Simulation summary

| crystal | symmetry | case | theory | remark | result |
|---|---|---|---|---|---|
| HfO₂ (amorphous, initially bare) after O → S substitution at 2.5 nm⁻² | - | reaction O(surface) + H2S(g) → S(surface) + H2O(g), 1.20 nm² cell | HSE06//r²SCAN+rVV10 | not checked against measurements; a rebuilt layer, which a real surface needn't reach; one patch of a glass that a learned potential made | mean reaction energy (from zero up to this coverage) -0.23 eV; mean reaction energy (from 0.8 per nm² up to this coverage) -0.11 eV |
| gas-phase abstraction pathway from SiH₄ + O to SiH₃ + OH | - | - | ωB97X-D3(BJ) | a structure keeps a stray imaginary mode | activation entropy at 298 K and 1 bar (from separated reactants, triplet path) -91.3 J/(mol K); zero-point contribution to the activation enthalpy (from separated reactants, triplet path) -7.7 kJ/mol |
| wurtzite GaN | P6₃mc | (Nᵢ–Al_Ga) defect complex, charge -1, C1 symmetry, local vibrational mode: the 8th highest of 8, in a phonon gap | r2SCAN | its lab check passed, but had no case like this | isotope shift of the harmonic wavenumber (¹⁵N in place of ¹⁴N at the defect's N) -1.6 cm-1 |
| the fcc Cu(111) / 4 atomic planes of W2N (fcc metal with ordered N in half of its octahedral holes)(001) / fcc Cu(111) junction | - | listed from the bottom up, matched at 10:3:10 surface cells, strained by up to 1.4%, each crystal's close-packed rows turned from the last one's by 14° then 14°, the two leads twinned | r²SCAN + Landauer transport | this method missed its lab check on sharp joins of pure metals; an idealized interface | specific resistance 2.09 fΩ m²; mean electron reflection probability 69.9 %; Landauer conductance per area 0.3349 ×10¹⁵ S/m² |